formula	symmetry	case	method	remark	electron affinity [eV]
Bi4Sb2S2Te7	P1	sheet, 1 layer	TASK	doubtful	4.19
SrMgZn2F8	Cmmm	(010) surface, 10.6 Å film	r²SCAN	-	2.61
monoclinic TiSn$_{4}$S$_{5}$Se$_{5}$	Cm, monoclinic	ultrathin sheet, 1 monolayer	HSE03	-	5.55
InGaSe3	P21/m	sheet, 3 layers	r2SCAN+D3(BJ)	doubtful	4.17
orthorhombic MnSbSe$_{2}$Br (001) surface	Pnma, orthorhombic	12.7 Å thick layer	HSE	not the ground state	4.15
trigonal RbNaPb$_{2}$As$_{2}$ (11$\bar{2}$0) surface	P3m1, trigonal	10.7 Å thick layer	HSE	-	2.89
hexagonal Rb$_{3}$OI (11$\bar{2}$0) surface	P6$_{3}$/mmc, hexagonal	7.7 Å thick layer	LDA	-	1.60
Ba2MgF6	P-3m1	(10-10) surface, 9.9 Å film	optB88-vdW	-	1.00